First-principles data

Formula & Symmetry & System & Theory & Remark & Mean electron mass [m_e] \\
\hline
rhombohedral AgLi$_7$O$_4$ & R$\bar{3}$m, #166 & - & PBE & doubtful & 0.86 \\
Si2GeO6 & C2 & - & vdW-DF2 & - & 0.56 \\
rhombohedral MnSiO$_3$ & R3c, #161 & at 2.5 GPa & PBEsol & - & 2.91 \\
rhombohedral CsLiClBr & R3m, #160 & - & WC & - & 0.40 \\
α-Na$_2$CO$_3$ & - & - & mBJ & - & 2.57 \\
tetragonal RbKNb$_2$O$_6$ & P4/mmm, #123 & +1.6% uniaxial strain along [001], other dimensions held & TPSS & - & 0.39 \\
monoclinic Si$_5$GeN$_8$ & Pm, #6 & - & r²SCAN & - & 0.45 \\
monoclinic Sn$_2$Ge$_3$SiN$_8$ & C2, #5 & +3.6% biaxial strain in the (001) plane, other dimensions held & PBE+D3 & - & 0.12 \\